Formula, Symmetry, System, Functional, VBM depth below vacuum [eV]
Hf2ZrS2Se4, #8, "ultrathin sheet, 1-layer slab", PBE+D3(BJ), 5.62
Bi4Sb2Te9, C2/m, "sheet, 1 layer", rVV10, 5.36